DFT results

MACE-MPA-0 (machine-learned potential) run on tetragonal EuSb2O4I in P4/mmm finished: formation energy per atom = -1.82 eV per atom
DFT (LDA) run on InNiBi in F-43m finished: near-Fermi-level density of states (DOS, window half-width ≈ 0.4 eV) = 0.472 states/eV per atom
PET-OMAD-S+D3(BJ) (machine-learned potential) run on Cd4Br5Cl3 in Pm finished: formation energy per atom = -1.11 eV per atom
DFT-HSE06 run on CdAs2 in I4122, -3% biaxial strain in the (110) plane finished: average volume per atom = 24.4 Å³/atom
HSE12 run on trigonal MgHgS2 in P3m1 finished: calculated electronic band gap = 1.82 eV
DFT-PBEsol run on trigonal ScTi in P-3m1, (2,2) superlattice finished: ħω_p,ab = 3.107 eV, intraband plasma energy for polarisation parallel to the c axis = 3.466 eV, direction-averaged ρλ = 11.19 10⁻¹⁶ Ω m², ρλ perpendicular to the c-axis = 12.69 10⁻¹⁶ Ω m², ρλ along the c-axis = 9.040 10⁻¹⁶ Ω m², VRH Poisson's ratio = 0.304
AM05 run on cubic HfAu2In in Fm-3m (remark: doubtful) finished: average Fermi velocity = 7.977 10⁵ m/s
Stillinger-Weber (force field) run on orthorhombic HgZn4Se4Te in Imm2 finished: average volume per atom = 25.0 Å³/atom
DFT-HSE06 run on orthorhombic Na3TaSe2S2 in Fmm2 finished: formation energy per atom = -1.16 eV per atom
rev-vdW-DF2 run on rhombohedral RbSrCaO6I in R3, under 2.5 GPa finished: average volume per atom = 16.3 Å³/atom
DFT-r2SCAN run on monoclinic Mg2Zn4SSe2Te3 in Pm finished: formation energy per atom = -0.87 eV per atom
PET-OMat-S (machine-learned potential) run on hexagonal LaInO3 (lanthanum indate) in P63/mmc, under biaxial strain of +1.2% in the (0001) plane finished: E_strained − E_unstrained = 2.239 meV atom⁻¹, avg. in-plane stress (+ = tension) = 1.825 GPa
DFT-PBEsol run on rhombohedral Ge4SnTe5 in R-3m finished: formation energy per atom = -0.13 eV per atom
DFT-PBEsol run on tetragonal Al3As2Sb in I-4m2, under biaxial strain of -3% in the (001) plane finished: calculated lowest direct bandgap = 1.148 eV
LAK run on monoclinic TiGeN2O in Cc finished: formation energy per atom = -1.35 eV per atom
DFT-PBEsol run on trigonal CaCd2O3 in P-3m1 (remark: without LO-TO splitting) finished: highest Γ-point phonon frequency = 462 cm^-1